DFT results

Task: estimate the r²SCAN+rVV10 result for a surface Ag atom (bonded to H and 9 Ag; 0.1 Å above the adsorbate-free surface's top heavy atom; one of 3 alike) beside the adsorbed product of the step H2O → OH* + H* (H2O dissociates at a bond to H) on clean Ag(111) (adsorption density 0.87 nm⁻²) (remark: the product may have lower forms).
Answer: bond length Ag-H 1.92 Å, shortest bond length Ag-Ag 2.85 Å and longest bond length Ag-Ag 2.94 Å